Calculated properties

| Compound | System | Method | Remark | Electric field across the film thickness (negative when opposing the polarisation) [MV/cm] |
|---|---|---|---|---|
| RuAl/Hf₀.₅Zr₀.₅O₂/RuAl capacitor (polar Pca2_1 (001) film, (110) electrodes, short-circuited) | N = 8 cation planes, ordered alloy, CsCl-type RuAl electrodes strained to the film, abrupt, single domain, P zero in cubic fluorite, 1/2 extra O per outermost cation at the top interface, P pointing toward the bottom interface | r2SCAN+rVV10 | not checked against measurements | 0.2 |
| short-circuited metal-insulator-metal stack (metal: Pt(111), insulator: wurtzite AlN(0001)) | 8 cation planes thick, fcc Pt strained to fit the film, abrupt single-domain model, with 2/3 N added for each outermost cation at its top interface, polarized away from the top interface | r2SCAN+rVV10 | not checked against measurements; an electrode reconstructed | -1.4 |
| orthorhombic (Pca2_1) Hf₀.₅Zr₀.₅O₂(001) ferroelectric capacitor with Mo(110) electrodes at zero bias | 8-cation-plane ordered-alloy film, bcc Mo electrodes strained to the film's in-plane lattice, abrupt monodomain model, P referenced to cubic fluorite, top electrode's interfacial plane replaced by W, polarization directed toward the top interface | TASK on r2SCAN+rVV10 geometries | not checked against measurements | 2.7 |